VASP (PBE, rigid bands) predicts that Cl/Si5/NC under 2% compressive strain at a sheet hole density of 2.5×10¹³ cm⁻² has an electric-field-induced change in E_g of -54 meV, a gate voltage of -2.80 V and a capacitance equivalent thickness of 1.65 nm.